Simulation summary

We ran PBEsol+SOC on tetragonal CSi₂Ta₂Y [No. 123] (on the lattice of YMo2Si2C) and found that its D(E) averaged from about 0.2 eV below to about 0.2 eV above E_F is 0.418 states/eV per atom.
We ran DFT (PBEsol) on tetragonal Al₄Nb₂Sc [No. 139] and found that its D(E) averaged from about 0.2 eV below to about 0.2 eV above E_F is 0.476 states/eV per atom, its Voigt–Reuss–Hill shear modulus is 80.03 GPa, its aggregate Young's modulus Y (VRH) is 197.1 GPa, its elastic constant C11 is 205.4 GPa, its elastic constant C12 is 97.67 GPa and its elastic constant C13 is 72.90 GPa.
We ran LDA+SOC on monoclinic AlPd₂Pt₂ [No. 12] (on the lattice of Ni2Pt2Al) and found that its D(E) averaged from about 0.2 eV below to about 0.2 eV above E_F is 0.689 states/eV per atom.
When rhombohedral AlPtS₂ [No. 166] is calculated with HISS, the D(E) averaged from about 0.2 eV below to about 0.2 eV above E_F is 0.212 states/eV per atom and the average v_F is 6.161 10⁵ m/s.
We ran DFT-LDA on Pd2CuSn2 [P-3m1] (on the lattice of Pd2AgSn2) and found that its D(E) averaged from about 0.2 eV below to about 0.2 eV above E_F is 0.298 states/eV per atom.
We ran r²SCAN+D3(BJ) on monoclinic As₂Mo [No. 12] and found that its D(E) averaged from about 0.2 eV below to about 0.2 eV above E_F is 0.312 states/eV per atom.
We ran HSE06 hybrid DFT on hexagonal Ta₅Zn [No. 189] and found that its D(E) averaged from about 0.2 eV below to about 0.2 eV above E_F is 1.050 states/eV per atom.
When monoclinic AsB₄N₂P [No. 6] (at 3 GPa) is calculated with r²SCAN+rVV10, the D(E) averaged from about 0.2 eV below to about 0.2 eV above E_F is 0.016 states/eV per atom.
When hexagonal GaHf₂N [No. 194] (+1% uniaxial strain along [1-100]) is calculated with HISS, the D(E) averaged from about 0.2 eV below to about 0.2 eV above E_F is 0.254 states/eV per atom, the total energy per atom referenced to zero strain is 1.337 meV atom⁻¹ and the uniaxial stress (tension positive) is 2.767 GPa.
We ran optB86b-vdW on cubic As₃Sc₄Se [No. 221] and found that its D(E) averaged from about 0.2 eV below to about 0.2 eV above E_F is 0.237 states/eV per atom.
We ran rVV10 on monoclinic HfS₂Se₂Sn [No. 8] (-4.5% uniaxial strain along [001]) and found that its D(E) averaged from about 0.2 eV below to about 0.2 eV above E_F is 0.204 states/eV per atom, its total energy per atom referenced to zero strain is 11.22 meV atom⁻¹ and its uniaxial stress (tension positive) is -3.258 GPa.
When tetragonal GeYZn₂ [No. 123] (+1.6% biaxial strain in the (001) plane) is calculated with DFT-LDA, the D(E) averaged from about 0.2 eV below to about 0.2 eV above E_F is 0.278 states/eV per atom, the average v_F is 9.012 10⁵ m/s, the total energy per atom referenced to zero strain is 6.421 meV atom⁻¹ and the average in-plane normal stress (+ tensile, − compressive) is 3.463 GPa.
We ran PBEsol+SOC on tetragonal HfMgZn₆ [No. 123] and found that its D(E) averaged from about 0.2 eV below to about 0.2 eV above E_F is 0.497 states/eV per atom.
We ran PBEsol+D3(BJ) on tetragonal AgCu₂I₄ [No. 111] (+2.4% biaxial strain in the (001) plane) (remark: doubtful: the average over energy may be far from the value at the Fermi level itself, and can even change the other way) and found that its D(E) averaged from about 0.2 eV below to about 0.2 eV above E_F is 0.860 states/eV per atom.
We ran HISS on orthorhombic InSb₂Sn [No. 65] and found that its D(E) averaged from about 0.2 eV below to about 0.2 eV above E_F is 0.506 states/eV per atom and its average v_F is 8.480 10⁵ m/s.
When CoCu2In [P4/mmm] is calculated with HSE06 hybrid DFT (remark: doubtful: the run may have ended in a false, metastable or unconverged electronic or spin state), the D(E) averaged from about 0.2 eV below to about 0.2 eV above E_F is 0.235 states/eV per atom and the average v_F is 6.118 10⁵ m/s.